Mg4Te3S (Amm2) by HSE (remark: doubtful: the cell and its end members may not have kept one structure) -> mixing enthalpy with respect to P42/mnm MgTe and P42/mnm MgS 36.71 meV per atom